First-principles data

With HSE06, we obtain for Zn4Se3S (No. 215) (remark: doubtful: it includes the strain energy of another functional's geometry) an energy of mixing from ZnS and ZnSe in the F-43m structure of 7.375 meV/atom. With Stillinger-Weber (force field), we obtain for Zn2SeS (No. 115) an energy of mixing from ZnS and ZnSe in the F-43m structure of 10.14 meV/atom.